Calculations on zinc-blende GaP (F-43m) with DFT (PBEsol) yield an empirically predicted hardness HV of 7.591 GPa, a vL (polycrystal) of 6.162 km/s, a speed of sound (shear waves, polycrystal) of 3.521 km/s and an elastic-constant Debye temperature TD of 424.8 K. In experiments on GaP (F-43m), the Knoop hardness is 9.45 GPa (25 g load, varies by ±1550 MPa with indenter orientation), the longitudinal speed of sound is 6.32 km/s (298 K), the transverse speed of sound is 3.75 km/s and the Debye temperature is 445 K (cubic, 300 K).